| crystal | symmetry | system | functional | remark | result | experimental value |
|---|---|---|---|---|---|---|
| Co₂FeMn | Immm | - | PBE | - | net magnetization 2.2 μ_B/atom | - |
| NbLiNCl | P-6m2 | - | PET-MAD-S 1.6 (machine-learned potential) | - | formation energy from the elements -1.1 eV/atom | - |
| CrSe2 | - | sheet, two layers, turned 180°, Se over Se | rVV10 | - | net magnetization 0.7 μ_B/atom | - |
| CoPdPtNi2 | Pm | 1 + 1 superlattice | EAM (force field) | - | incompressibility 190 GPa | - |
| Mn₂SbAs | P-6m2 | periodic 1/1 multilayer | PBEsol | - | formation energy from the elements -0.1 eV/atom | - |
| YLaO₃ | P3m1 | periodic 1/1 multilayer | PBE | - | εs 24 | YLaO3 (Pnma): static permittivity = 29 (film, La2O3 and Y2O3 combined 1:1) |
| Hf3Zr3O2 | P312 | 2 + 2 superlattice | PBE | doubtful: it includes the strain energy of another functional's geometry | formation energy from the elements -1.4 eV/atom | - |
| ZrTiSi | Cmcm | - | r2SCAN | - | density of states N(E) averaged over approximately EF ± 0.4 eV 1.060 states/eV per atom | - |
| Zr₃Hf₃C₂N₂ | R3 | periodic 1/1 multilayer | PET-OMat-S (machine-learned potential) | - | incompressibility 184 GPa | - |
| LiSbS3 | R3c | - | PBEsol | - | a 6.344 Å; cell length c 17.01 Å; ρ 3.778 g cm⁻³; average nearest-neighbour interatomic distance 2.479 Å; Sb–neighbour distance averaged over the 6 closest atoms 2.552 Å | - |
| W₂S₃Se | P3m1 | - | GW (G0W0@PBE) | doubtful | calculated band gap Eg 1.3 eV | - |
| Zn₄S₂TeSe | P-4m2 | periodic 1/1 multilayer | SevenNet-l3i5 (machine-learned potential) | - | GH 21.19 GPa; VRH Young's modulus 56.81 GPa; C11 90.93 GPa; C12 33.74 GPa; C13 51.20 GPa; C33 80.03 GPa | - |
| Co₂NiTiSi₂ | P2₁/c | periodic 2/2 multilayer | PBEsol | - | formation energy from the elements -0.7 eV/atom | - |
| InBiSeTe₂ | - | nanosheet | PBEsol+D3 | doubtful | conduction band minimum below the vacuum level 4.9 eV | - |
| MoSe₂ | - | nanosheet, bilayer, parallel stacking, Se over Se | PBE | - | valence band maximum below the vacuum level 5.3 eV | - |
| Sb₃AlAs₂P₂ | Pm | periodic 2/2 multilayer | PBE | - | As–neighbour distance averaged over the 3 closest atoms 2.688 Å; P–neighbour distance averaged over the 3 closest atoms 2.597 Å | - |
| NiPtSe₂ | - | nanosheet, parallel-stacked bilayer, Se on top of Ni | LDA | doubtful | work function φ 5.3 eV | - |
| Cd₂MgCaCl₈ | P2/m | periodic 1/1 multilayer | PBE+D3(BJ) | doubtful | hole effective mass mh* harmonically averaged over directions 1.576 m0 | - |
| Al₂YLaO₆ | R32 | periodic 1/1 multilayer | PBEsol | - | calculated band gap Eg 4.5 eV | - |
| TiZrCl₈ | P2 | periodic 1/1 multilayer | MACE-MPA-0+D3(BJ) (machine-learned potential) | - | GH 7.64 GPa; VRH Young's modulus 19.57 GPa; maximum zone-centre phonon frequency ω_max of the modelled cell 430.3 cm⁻¹; polycrystalline Poisson's ratio ν (Hill average) 0.280 | - |
| Zr2PdPtSi4 | Pm | 1 + 1 superlattice | PET-OMAD-S (machine-learned potential) | - | incompressibility 156 GPa | - |
| TiHfO₄ | P2₁2₁2 | - | PBEsol | doubtful | hole effective mass mh* harmonically averaged over directions 2.162 m0 | - |
| TiSe₂ | - | nanosheet, untwisted bilayer, Se over a subsurface Se site of the other layer | PBE | - | calculated band gap Eg 0.0 eV | - |
| Ta2NbCrP4 | Pmn21 | 2 + 2 superlattice | PET-OMat-S (machine-learned potential) | - | incompressibility 181 GPa | - |